DFT results

HN(CH₃)₂ adsorbed on the Al/Co termination of CoAl(110); detailed balance with unit sticking on r2SCAN+rVV10//rev-vdW-DF2 (remark: the same calculation in rev-vdW-DF2 missed its lab check on binding energies; the slab's lower magnetic state isn't used); base-10 logarithm of the desorption rate constant in s⁻¹ at 200 °C 4.6; base-10 logarithm of the desorption rate constant in s⁻¹ at 300 °C 6.7; base-10 logarithm of the desorption rate constant in s⁻¹ at 400 °C 8.2
vacuum-separated ZrO₂ (110) slab containing 8 cation planes and constructed from the cubic structure (space group Fm-3m), 2 H₂O adsorbed on each surface per 36 Å² cell; r2SCAN+rVV10 (remark: not checked against measurements); energy of the uncleaved crystal above the bulk monoclinic phase (space group P21/c) 138.1 meV per cation
reaction RhCl(PF₃)₂* + Al(CH₃)₂* → Al(CH₃)₂Cl* + Rh(PF₃)₂* on the Al/Rh-terminated RhAl(110) surface; r2SCAN+rVV10//rev-vdW-DF2 (remark: this method puts whole depositions too far uphill); reaction energy relative to isolated adsorbed species, without coadsorbate interactions -0.90 eV
(101) surface of α-cristobalite SiO₂ with 4.9 Q³ silanols/nm², band of the Si-O stretch of O bonded to Hf and Si (mixed with the Hf-O stretch of O bonded to Hf and Si; one mode per cell) at the reacting site before the step O-HfCl3* + N2H4 → O-HfCl2(NHNH2)* + HCl (earlier: HfCl4 binds at O-H and loses Cl as HCl), slab model with a cell area of 1.6 nm²; PBEsol (remark: such values missed their lab check in r2SCAN+rVV10); band position (harmonic approximation) 1009 1/cm
an isolated pair of neutral Ti and Pb atoms, lowest electronic state found, relative to the separate atoms; scalar-relativistic Hartree-Fock (remark: not checked against measurements); interaction potential at an internuclear distance of 0.7 Å 777.4 eV; interaction potential at an internuclear distance of 0.8 Å 470.5 eV; interaction potential at an internuclear distance of 0.9 Å 298.8 eV
CH₂CCH₂_ads on copper (111); RPBE//rev-vdW-DF2 (remark: the same calculation in rev-vdW-DF2 missed its lab check); adsorption energy, with more negative values meaning stronger binding 0.34 eV; ΔE_form (ref. CH₄(g) and H₂(g)) 5.18 eV
zinc blende Ga0.75Sc0.25N with In on 2.08% of the cation sites, stress-free, one quasi-random Ga35Sc12InN48 cell; r2SCAN (remark: not checked against measurements); energy relative to the wurtzite-type (B4) structure 52.9 meV per formula unit
wurtzite ZnO, Pd replacing Zn (Pd(Zn)), spin state with total moment 2 μB for defect charge +2 and 3 μB for defect charge +1; DD-r2SCAN (remark: a lower electronic state was found; one vibration describes it poorly; from an extrapolated curve; such values missed their lab check); Huang–Rhys factor for lattice relaxation after the charge-state change +1 → +2, evaluated in charge state +2 35
reaction Si2H6* + Br* → SiH3SiH2* + HBr* on Si-terminated C54-TiSi2(111) precovered with 8.8 Br per nm², periodic surface cell of 1.36 square nanometres; r2SCAN+rVV10//rev-vdW-DF2 (remark: the same calculation in rev-vdW-DF2 missed its lab check on clean surfaces' barriers; the surface itself rearranges; an adsorbed state may be short-lived; the layer rearranges into a higher form than its reference, and a lower one may exist; the layer has a lower arrangement that the search missed; the barrier may be too high, as the path starts above the reactants' lowest state; the layer rearranges into a lower form than its reference; the search may have missed a lower arrangement of the layer; may include a further rebuilding of the surface; the layer is metastable); reverse barrier height, Eb,rev, from products at infinite separation on the surface 0.76 eV
SiC (F4̄3m), intrinsic stacking fault on (111), repeat distance 50 Å; HSE06 on r2SCAN geometries; calculated band gap of the perfect crystal 2.226 eV
Ru (P63/mmc), jump of one solute Pt atom into a neighboring Ru vacancy, 2.64 Å jump with fractional vector 0.33, 0.67, 0.5; LAK + a wind-force scattering model (remark: the same calculation in r2SCAN missed its lab check; its sign is often wrong in transition metals); wind effective valence times resistivity, K, with the current parallel to the atomic jump (negative sign for a wind force along the electron flow) 29 micro-ohm cm
m-HfO₂, Rh replacing Hf (Rh(Hf)), spin state with total moment 1 μB for defect charge -4 and 0 μB for defect charge -5; DD-r2SCAN (remark: one charge is never the lowest (negative U); such values missed their lab check); relaxation energy in charge state -4, from the equilibrium geometry of charge state -5 1.12 eV; Huang–Rhys factor for lattice relaxation after the charge-state change -5 → -4, evaluated in charge state -4 43; effective phonon frequency ħΩ for charge state -4 in the -4/-5 configuration coordinate diagram 21 meV; relaxation energy in charge state -5, from the equilibrium geometry of charge state -4 1.38 eV; Huang–Rhys factor for lattice relaxation after the charge-state change -4 → -5, evaluated in charge state -5 55; effective phonon frequency ħΩ for charge state -5 in the -4/-5 configuration coordinate diagram 21 meV
SiH3(NiPr2) adsorbed on bare NiSi(010), in the setting Pnma, whose b is the shortest axis, coverage 0.89 per nm², intact; r2SCAN+rVV10 (remark: the thin slab distorts; the surface is metastable, as it has a lower form); net atoms-in-molecules (Bader) charge on the adsorbate -0.12 e; ΔWF on adsorption -1.35 eV
S substituting for Al at the Σ5 (310)[001] symmetric tilt grain boundary in IrAl with the CsCl structure, X_Al substitutional at the GB, distance to GB plane 0.3 Å, one X atom per 0.85 nm²; r2SCAN (remark: not checked against measurements; the solute relaxes over 1 Å off that site); E_seg relative to a substitutional site in bulk IrAl (negative if bound) -1.72 eV
anatase cell of 8 TiO₂ units with 1 of its titanium atoms replaced by hafnium, (101) film at -2% biaxial strain, space group Cm, the ideal anatase cell's axes, single domain at 0 K and fixed strain; r2SCAN+rVV10 with PBEsol's Born charges and ε∞ (remark: this method missed its lab check); mean static relative permittivity 43.1; out-of-plane static dielectric constant 64.4; static dielectric constant ε0 in the a direction 62.2; static permittivity εb 42.4; c-axis static dielectric constant 24.7
bimolecular oxidative-addition reaction between RuCl₂(CO)₂(g) and H₂(g) producing RuH₂Cl₂(CO)₂(g); PW6B95-D3(BJ)//ωB97X-D3(BJ) (remark: the same calculation in ωB97M-V missed its lab check on transition metals' reaction enthalpies; a species has a lower, rearranged form); 298 K reaction enthalpy 9.9 kJ/mol
an N dangling bond (backed by two Si) near the interface of Si3N4 on the polar faces of GaN, 3.3 Å into the amorphous Si3N4 from interface 1, the Ga face, (0001), of GaN against Si3N4, Fermi level at the VBM of GaN, against H2 molecules; HISS (remark: one site in one model; the defect moves or rebonds away from this site; not checked against measurements); formation energy in charge state -1, referenced to the H-passivated site 3.64 eV
gallium zinc oxide (amorphous, 2 Ga per 1 Zn), Ga atom (neighbours O at 1.81, 1.82 and 2.00 Å; nearest metal Ga at 2.65 Å; 2.53 Å from the defect) with the most spin in its sphere at an O vacancy holding one H (charge 0; as H on metal; the missing O was bonded to 2 Ga and 2 Zn; nearest metals Zn at 1.7 Å, Ga at 2.1 Å, Zn at 2.4 Å, Ga at 2.5 Å and Ga at 3.5 Å); r2SCAN (remark: a learned potential made the glass; this form is never the stable one in HSE06); s-orbital spin population in the atom's PAW sphere 0.081 electrons; p-electron spin moment of the atom within its PAW sphere 0.082 electrons; net spin of d character in the atom's projector augmented-wave sphere 0.017 electrons
NbF₅ + HN(CH₃)₂ → Nb(N(CH₃)₂)F₄ + HF (protonolysis, gas phase); PBE0-D3(BJ)//ωB97X-D3(BJ) (remark: the same calculation in ωB97M-V missed its lab check on activation energies); activation enthalpy at 298 K relative to the separated reactants on the singlet surface 37.4 kJ/mol
H_i defect in amorphous In-Zn oxide, cation ratio In:Zn = 5:1, charge state -1, H forms a hydroxyl on an O with three In neighbours (2.11, 2.25, 2.26 Å), nearest other O 1.69 Å from H; r2SCAN (remark: a learned potential made the glass; this method's wavenumbers just missed their lab check); harmonic O–H stretch wavenumber 3345 1/cm; R_O-H 0.982 Å; Bader atomic charge of H 0.60 e
Fd-3m Si_(1−x)Sb_x with x = 1.56% (7.7×10²⁰ substitutional Sb atoms per cm³), neutral dopants on a regular lattice, r2SCAN cell of the dopant-free crystal, SOC off; r2SCAN (remark: the same calculation in HSE06 missed its lab check); calculated change in Eg on adding as many electrons to the undoped host in jellium -0.008 eV; optical effective mass for the same electron doping modelled by a uniform neutralising background instead of dopants 0.361 m₀; intraband plasma frequency of the pure host at equal electron doping with a homogeneous neutralizing background 1.72 eV
polar orthorhombic (Pca21) ZrO2 with Gd on 6.25% of the cation sites and Ta on 6.25% of the cation sites, stress-free, one quasi-random Zr28Gd2Ta2O64 cell, single domain, axis 1 the long one and 3 along the polarization as counted from fluorite; r2SCAN (remark: not checked against measurements); C11 335 GPa; C22 378 GPa; C33 368 GPa; C23 124 GPa; C13 99 GPa; C12 130 GPa
clean TiN (100) facet, reaction MoO2Cl2 → MoO2Cl* + Cl* at a full inhibitor layer of trichloro(propyl)silane (bound by Si(nPr)Cl3 → SiC3H7Cl2* + Cl*; 1.7 per nm²), less one molecule per cell,, supercell area 1.78 nm², p_gas = 10 Pa; transition-state theory on r2SCAN+rVV10 (remark: not checked against measurements; its electronic state is in doubt; the product can fall back, so it assumes a further step that takes 1 s; with estimated vibrations); common logarithm of the net per-site reaction rate in s⁻¹ at 250 °C, competition from other reactions ignored -8.4; common logarithm of the net per-site reaction rate in s⁻¹ at 400 °C, competition from other reactions ignored -6.3; common logarithm of the net per-site reaction rate in s⁻¹ at 550 °C, competition from other reactions ignored -5.0
zinc-blende BN, O replacing N (O(N)), spin state with total moment 0 μB for defect charge +1 and 1 μB for defect charge 0; DD-r2SCAN (remark: one charge is never the lowest (negative U); from an extrapolated curve; such values missed their lab check); relaxation energy in charge state 0, from the equilibrium geometry of charge state +1 1.01 eV; Huang–Rhys factor for lattice relaxation after the charge-state change +1 → 0, evaluated in charge state 0 14